| Formula | Symmetry | System | Method | Result |
|---|---|---|---|---|
| ZrAsSe | Immm, orthorhombic | - | DFT (r2SCAN) | average DOS within approximately ±0.2 eV of the Fermi level 0.165 states/eV per atom |
| PtAu2 | C2/m, monoclinic | uniaxially strained by -2.4% along [100] | AM05 | average DOS within approximately ±0.2 eV of the Fermi level 0.578 states/eV per atom |
| Nb7Ta | I4/mmm, tetragonal | - | HSEsol | average DOS within approximately ±0.2 eV of the Fermi level 1.155 states/eV per atom |
| MgTi2Ir3 | P4/mmm, tetragonal | - | hybrid DFT (HSE06) | average DOS within approximately ±0.2 eV of the Fermi level 0.366 states/eV per atom; isotropic shear modulus μ (Hill approximation) 102.7 GPa; Young's modulus (Voigt–Reuss–Hill average) 259.0 GPa; C11 387.6 GPa; C12 63.69 GPa; C13 122.3 GPa |